When an Sn atom inserted into amorphous Ta$_{2}$O$_{5}$ (q = +2 e, averaged over the simulation cells) is calculated with r2SCAN+rVV10 on r2SCAN geometries (remark: not checked against measurements; a learned potential made the glass), the E$_{m}$ (10 Å, from lowest-energy site) is 2.79 eV.
When an unsupported 6-cation-layer Hf$_{0.5}$Zr$_{0.5}$O$_{2}$ (100) slab cleaved from the antipolar Pbca phase (alternating Hf/Zr planes, NH replacing O at a coverage of 1 per 27 Å² per side, indexed to a 10.0 × 5.2 × 5.1 Å cell) is calculated with PBEsol on r2SCAN+rVV10 geometries (remark: not checked against measurements; the bare film is only metastable), the reaction energy ΔE per replacement of O with NH on the pristine film, consuming NH$_{3}$ and releasing H$_{2}$O (negative if favourable) is 1.233 eV.
When Co diffusing by the vacancy mechanism in AlOs (Pm$\bar{3}$m, no. 221) (substituting for Os, as a complex with a vacant Os site) is calculated with r2SCAN, the Bader atomic charge of cobalt in the transition-state configuration is -1.15 e, the μ(Co) at the transition state is 0 μ_B, the relaxation volume ΔV$_{rel}$ at the transition state is -1.6 Å3, the shortest Co–Al separation in the transition-state geometry is 2.38 Å and the shortest Co–Os separation in the transition-state geometry is 2.93 Å.
We ran PBEsol on antipolar orthorhombic Pbca ZrO$_{2}$ with cation fractions of 6.25% germanium and 6.25% cerium (zero pressure, one Zr$_{28}$Ge$_{2}$Ce$_{2}$O$_{64}$ SQS) (remark: not checked against measurements) and found that its short lattice constant of the pseudocubic cell is 5.040 Å, its intermediate pseudocubic lattice constant is 5.082 Å and its largest of the three pseudocubic cell lengths is 5.239 Å.
When an O atom (bonded to 2 In and 2 Zn; 2.96 Å from the defect) at an O vacancy holding one H (charge +1; as H on metal; the missing O was bonded to 1 Ga and 3 Zn; nearest metals Zn at 2.0 Å, Zn at 2.2 Å, Ga at 2.3 Å, Zn at 2.7 Å and Zn at 3.3 Å) in In-Ga-Zn oxide (amorphous, 2:1:2 metal atomic ratio) is calculated with r2SCAN (remark: such values missed their lab check; a learned potential made the glass), the ¹⁷O quadrupole coupling constant (C_Q) is 3.75 MHz and the η (EFG) is 0.61.
We ran r2SCAN on a free-standing 1.12 nm thick (111) film of RuAl (Pm-3m) (13 atomic layers, both faces Al-terminated, with 6.5 F atoms/nm² adsorbed in an ordered layer on the top face, 300 K, current along [10-1]) (remark: not checked against measurements) and found that its width-normalized ballistic conductance at ΔE$_{F}$ = -0.2 eV is 12.2 G₀/nm, its width-normalized ballistic conductance at ΔE$_{F}$ = -0.1 eV is 11.7 G₀/nm, its width-normalized ballistic conductance at ΔE$_{F}$ = +0.1 eV is 9.46 G₀/nm and its width-normalized ballistic conductance at ΔE$_{F}$ = +0.2 eV is 8.72 G₀/nm.
We ran r2SCAN on Si-doped polar orthorhombic Hf$_{0.75}$Zr$_{0.25}$O$_{2}$ (Pca2₁) with Si on 6.25% of cation sites (zero stress, single Hf$_{23}$Zr$_{7}$Si$_{2}$O$_{64}$ SQS, single domain, axis 1 ∥ long axis, axis 3 ∥ P (fluorite reference)) (remark: not checked against measurements) and found that its elastic modulus C44 is 84 GPa, its elastic modulus C55 is 30 GPa and its elastic modulus C66 is 95 GPa.
When an O atom (bonded to 1 In and 3 Zn; 3.43 Å from the defect) at interstitial H (charge +1; as a hydroxyl; nearest metals Zn at 2.3 Å, Zn at 2.4 Å, Zn at 2.8 Å, Zn at 2.8 Å and Zn at 2.8 Å) in amorphous InZnO_x (In/Zn = 1/5) is calculated with LAK on r2SCAN geometries (remark: such values missed their lab check; a learned potential made the glass; the sign means little, as η is near 1), the ¹⁷O quadrupole coupling constant (C_Q) is 2.34 MHz.
We ran RPBE//r2SCAN+rVV10 on the reaction AsH2C(CH3)3(g) → AsHC(CH3)3* + H* (dissociative adsorption) at the two atoms of one dimer (bare As and bare As) on clean GaAs(001) β2(2×4) (at a top dimer, A$_{cell}$ = 2.55 nm²) (remark: not checked against measurements; the adsorbed state is at another site) and found that its ΔE$_{ads}$ before reaction (negative if bound) is -0.10 eV.
We ran detailed balance with unit sticking on rev-vdW-DF2 on adsorbed SiCl$_{3}$I on Si/Ti-terminated Ti$_{5}$Si$_{3}$(0001) (remark: this method missed its lab check on binding energies; the program warned about an electronic state) and found that its common logarithm of the desorption rate coefficient k$_{des}$ in s⁻¹ at 200 °C is -10.2, its common logarithm of the desorption rate coefficient k$_{des}$ in s⁻¹ at 300 °C is -5.5 and its common logarithm of the desorption rate coefficient k$_{des}$ in s⁻¹ at 400 °C is -2.3.
We ran r2SCAN+rVV10 on polar orthorhombic (Pca21) ZrO$_{2}$ with Al on 12.5% of the cation sites and compensating vacancies on 3.12% of the O sites ((001) film, biaxial strain ε = +2%, one quasi-random cation arrangement in a Zr$_{28}$Al$_{4}$O$_{62}$ cell) (remark: the polar phase is strongly distorted; a more distorted form of the stress-free polar phase is lower) and found that its mean Born dynamical charge of Al is 3.31 e, its mean Born dynamical charge of Zr is 5.27 e and its mean Born dynamical charge of O is -2.59 e.
We ran PBE0-D3(BJ)//ωB97X-D3(BJ) on the gas-phase dissociative electron attachment e⁻ + Y(NH2)(OEt)2 → Y(NH2)(OEt)⁻ + OEt (remark: not checked against measurements; a structure keeps a stray imaginary mode) and found that its thermodynamic threshold energy at 0 K is 3.87 eV.
We ran r2SCAN+rVV10//rev-vdW-DF2 on bond scission in AlH(CH$_{3}$)$_{2}$* to give AlH(CH$_{3}$)* and CH$_{3}$* on Al-terminated Al$_{3}$Ti(110) with a pre-existing F adlayer of 15.0 atoms per nm² (1.4 nm² surface supercell) (remark: the same calculation in rev-vdW-DF2 missed its lab check on clean surfaces' barriers; the surface itself rearranges; an adsorbed state may be short-lived; the layer has a lower arrangement that the search missed; the barrier may be too high, as the path starts above the reactants' lowest state; the saddle has no imaginary mode on a rigid slab; the layer rearranges into a higher form than its reference, and a lower one may exist; may include a further rebuilding of the surface; the saddle is mainly another motion than the bond's breaking) and found that its activation barrier relative to the adsorbed reactant is 1.60 eV.
We ran RPBE//rev-vdW-DF2 on AlH$_{3}$ adsorbed on the ZrAl$_{3}$(110) surface, D0₂₃ structure, Al-terminated (remark: the same calculation in rev-vdW-DF2 missed its lab check) and found that its E$_{ads}$ (negative if bound) is -1.83 eV and its ΔE$_{f}$ vs. Al(s) and H$_{2}$(g) is -0.53 eV.
We ran HSE06 on r2SCAN+rVV10 geometries on polar orthorhombic (Pca21) Hf0.25Zr0.75O2 with Ca on 6.25% of the cation sites and compensating vacancies on 3.12% of the O sites (stress-free, one quasi-random Zr23Hf7Ca2O62 cell, lowest unconstrained path found for polarization reversal in 32 formula units) and found that its calculated band-gap energy (at the transition state) is 5.04 eV.
We ran LAK on r2SCAN geometries on B-doped InSb (F-43m, 4.5×10²⁰ cm⁻³, 3.12% of In sites substituted) (without spin-orbit coupling, r2SCAN+rVV10 cell size and shape kept as before doping, periodically spaced neutral dopants) (remark: not checked against measurements) and found that its host-core-aligned shift of the valence band maximum (VBM) with doping is -0.007 eV, its Bloch character retained by the valence band edge is 96 %, its B-projected weight of the valence-band edge is 0.3 %, its dopant-induced CB edge shift (host-core reference) is -0.180 eV, its unfolded spectral weight of the conduction band minimum is 86 % and its proportion of the CBM wavefunction residing on B is 3.3 %.
When an O atom (bonded to 1 In and 2 Ga; 3.82 Å from the defect) at interstitial H (charge -1; as H on metal; nearest metals Ga at 1.6 Å, In at 2.3 Å, Ga at 3.0 Å, In at 3.1 Å and Ga at 3.2 Å) in amorphous In-Ga oxide (In:Ga = 1:5) is calculated with r2SCAN (remark: such values missed their lab check; a learned potential made the glass; usually not the lowest form at this charge), the ¹⁷O quadrupole coupling constant (C_Q) is 3.51 MHz and the η (EFG) is 0.47.
When a random O atom in In-Ga-Zn oxide (amorphous, 1:3:6 metal atomic ratio) (without defects) is calculated with r2SCAN with half a core hole (remark: such values missed their lab check; a learned potential made the glass), the mean O K-edge centroid energy for O bonded to 1 In, 1 Ga and 2 Zn (7 sites, 528–548 eV window, 1 eV broadening, calibrated against the experimental ZnO peak) is 538.86 eV, the mean O K-edge absorption centroid energy of the 3 O atoms bonded to 1 In and 2 Zn (window 528–548 eV, broadening 1 eV, energy scale calibrated to the measured peak of ZnO) is 538.52 eV, the mean O K-edge absorption centroid energy of the 6 O atoms bonded to 1 In and 3 Zn (window 528–548 eV, broadening 1 eV, energy scale calibrated to the measured peak of ZnO) is 538.91 eV and the center of gravity of the O K-edge absorption from 528 to 548 eV (mean of the 3 sites coordinated to 4 Zn, 1 eV broadening, energy scale calibrated to the measured ZnO peak) is 538.86 eV.
When Si on Al's site next to a vacancy of Al in wurtzite AlN (P63mc) (charge +1, spin 3/2, about C1 symmetry, nucleus: N with 3 Al at 1.87 to 1.89 Å, with the most spin) is calculated with r2SCAN on HSE06 geometries (remark: the ground state is unsure), the ¹⁴N nuclear quadrupole coupling constant is 5.44 MHz and the ∫(ρ↑ − ρ↓) dV over the atom's Voronoi cell is 0.814 electrons.
When a La dopant on an Al site paired with an O interstitial ($\mathrm{La_{Al}}$–$\mathrm{O_{i}}$) in corundum (Al$_{2}$O$_{3}$) (charge +1, spin 1/2, about C1 symmetry, nucleus: O with 3 Al at 1.84 to 1.95 Å and 1 La at 2.52 Å, 3.34 Å from the atom with the most spin) is calculated with HSE06, the site-projected net spin of p character (PAW sphere) is 0.045 electrons.
We ran DD-r2SCAN on P on N's site next to a vacancy of Ga in wurtzite GaN (P63mc) (net spin 1 μB at charge -2 and 0 μB at charge -3) (remark: the same atoms are lower as another defect; such values missed their lab check) and found that its relaxation energy in charge state -2, from the equilibrium geometry of charge state -3 is 0.48 eV, its mean number of phonons emitted (Huang–Rhys factor) on relaxing in charge state -2 from the charge -3 geometry is 12, its effective phonon energy at charge -2, -2/-3 configuration coordinate is 31 meV, its relaxation energy in charge state -3, from the equilibrium geometry of charge state -2 is 0.51 eV, its mean number of phonons emitted (Huang–Rhys factor) on relaxing in charge state -3 from the charge -2 geometry is 13 and its effective phonon energy at charge -3, -2/-3 configuration coordinate is 31 meV.
When the reaction CoCl* + F* + HCl(g) → CoCl2* + HF(g) at a top Co atom (originally bonded to 5 F) on CoF$_{2}$ (110) surface (surface unit cell of 1.25 nm²) is calculated with r2SCAN+rVV10 (remark: not checked against measurements; a structure isn't fully relaxed), the reaction energy of the ligand's uptake is -0.31 eV.
When anatase TiO2 (I41/amd) with Ge on 3.12% of the Ti sites (9.1×10²⁰ cm⁻³) (periodic array of neutral dopants, at the undoped r2SCAN lattice, site symmetry -42m) is calculated with r2SCAN (remark: not checked against measurements), the mean Ge nearest-neighbour bond length is 1.895 Å, the length of the shortest bond to germanium is 1.894 Å, the largest distance from Ge to a nearest neighbor is 1.895 Å, the off-centre displacement of germanium is 0.00 Å and the ⟨d$_{NN}$⟩ of the replaced atom in the pure host is 1.951 Å.
When WSi$_{2}$ (I4/mmm, no. 139) (0.2 at.% W-rich) is calculated with PBEsol + dilute-defect thermodynamics (remark: the same calculation in r2SCAN missed its lab check on diffusion in compounds; a lower path may exist; may not be converged with the cell's size), the effective activation energy for diffusion along c via the Si antisite-vacancy pair at 300 °C (formation + migration) is 18.69 eV, the effective activation energy for diffusion along c via the W antisite-vacancy pair at 300 °C (formation + migration) is 3.16 eV, the effective activation energy for divacancy-mediated diffusion along the c axis at 300 °C (formation + migration) is 10.39 eV and the c-axis effective activation energy for diffusion mediated by W interstitials at 300 °C, E$_{f}$ + E$_{m}$ is 9.59 eV.